Q: What does HSE06 on r2SCAN geometries give for an O atom (bonded to 1 In, 1 Ga and 2 Zn; to 1 Ga and 2 Zn without the defect; 3.94 Å from the defect) at an O vacancy (charge 0; the missing O was bonded to 3 Ga; nearest metals Ga at 1.7 Å, Ga at 1.9 Å, Ga at 2.4 Å, Ga at 2.8 Å and Zn at 3.3 Å) in InGaZnO4 (amorphous, quench rate = 3 K/ps) (remark: such values missed their lab check; a learned potential made the glass; the sign means little, as η is near 1)?
A: The NQCC C_Q for ¹⁷O is 2.27 MHz.